HSE gives substitutional Fe on the Zn site in monoclinic ZnMoO₄ in #13 (1-in-4 replacement) a substitution energy of -0.28 eV.

BLYP gives a (0 0 1)-oriented surface of monoclinic Pd₃AuCu in #15 (thickness t = 6.7 Å) a workfunction of 4.88 eV.

BEEF-vdW predicts that substitutional As on the Te site (site 2 of 2) in trigonal Pt₅Se₆Te₄ in #164 (1-in-12 replacement) has an electronic DOS in a window of about ±0.4 eV centered on the Fermi energy of 0.363 states/eV per atom.

HSE gives HfCoSi2 in Cmcm (remark: doubtful: it includes the strain energy of another functional's geometry) an enthalpy of formation of -0.56 eV/atom.

r²SCAN+SOC predicts that monoclinic Ru₈PtRh₃ in #5 (distant dopant pair) has an electronic DOS in a window of about ±0.4 eV centered on the Fermi energy of 1.001 states/eV per atom.

MGGAC predicts that a two-dimensional crystal of trigonal NiTeS in #156 (2-layer stack) (remark: doubtful) has a workfunction of 4.65 eV.

HSE gives chalcopyrite MgSnAs₂ a bulk modulus K of 54 GPa.

HSE12 predicts that monoclinic In₅As₂Sb₃ in #12 has an electronic DOS in a window of about ±0.4 eV centered on the Fermi energy of 0.393 states/eV per atom.

GGA-PBEsol gives the (001) surface of Ti8ZnSb2 in C2/m (19.1 Å film) a workfunction of 3.77 eV.

HSE predicts that a (0 0 1)-oriented surface of tetragonal LaRh₄Sn₆ in #121 (thickness t = 4.8 Å) has an electronic DOS in a window of about ±0.2 eV centered on the Fermi energy of 0.370 states/eV per atom.

HSE gives substitutional Pb on the In site (next to 4 As) in tetragonal In₅NAs₄ in #82 (1-in-20 replacement) a calculated E_LUMO − E_HOMO of 0.000 eV.

r²SCAN gives monoclinic Ni₂Fe₂Co₃ in #8 a net spin moment of 1.72 μ_B/atom.